Simulation summary

| Compound | Case | Functional | Remark | Result |
|---|---|---|---|---|
| Ge(110) with one H on each top Ge atom | etch step (*Ge)(*GeH)GeCl2 + Cl(g) → (*GeH)GeCl3 + *Ge• (Cl• breaking the Ge-Ge back bond; once the site has reacted with 1 HCl), in-plane supercell area: 1.36 nm2 | rev-vdW-DF2//r2SCAN+rVV10 | not checked against measurements; without the halogen atom's spin-orbit coupling | reaction energy (from the separated reactants to the product) -2.72 eV |
| the reaction BH3* → BH2* + H* on Ir(111) precovered with 1.9 acac per nm² | 1.61 nm² cell, acac: acetylacetonate | r2SCAN+rVV10//rev-vdW-DF2 | not checked against measurements | reaction energy (each species adsorbed separately) 0.00 eV |
| reaction TiCp2(NH)* → TiCp2* + NH* on N/Ti-terminated TiN(100) | - | RPBE//rev-vdW-DF2 | this method puts whole depositions too far uphill | reaction energy (each species adsorbed separately) 1.71 eV |
| HCN(ads) → CN(ads) + H(ads) on RuAl(110) with mixed Al/Ru termination | - | r2SCAN+rVV10//rev-vdW-DF2 | not checked against measurements; the slab's lower magnetic state isn't used | reaction energy (each species adsorbed separately) 0.06 eV |
| *Al(CH₂CHCH₂)(CH₃) → *Al(CH₂CHCH₂) + *CH₃ on the Al-terminated (100) facet of NiAl | - | optB88-vdW//rev-vdW-DF2 | this method puts whole depositions too far uphill | reaction energy (each species adsorbed separately) -0.38 eV |
| CF₂O* dissociation to CF₂* + O* at the (111) surface of platinum | - | RPBE//rev-vdW-DF2 | not checked against measurements | reaction energy (each species adsorbed separately) 1.08 eV |
| a-Ga₂O₃ | reaction Ga-O + H2S → Ga-SH + H-O of one molecule with one Ga-O bond, mean value for 3 representative bonds | PBE0-D3(BJ) on r2SCAN+rVV10 geometries | the same calculation in r2SCAN+rVV10 missed its lab check on reaction energies; a learned potential made the glass; the search is unsure in glasses with a metal; many such bonds gave no path; at some sites the attacked bond doesn't fully break; at some sites it includes a lasting rearrangement of the glass | reaction energy (from the free gas and the empty glass, negative if favourable) 1.27 eV |
| SiHBr(ads) → SiBr(ads) + H(ads) on HfSi(210) (Si termination, b < c < a setting) | - | optB88-vdW//rev-vdW-DF2 | not checked against measurements | reaction energy (each species adsorbed separately) 0.20 eV |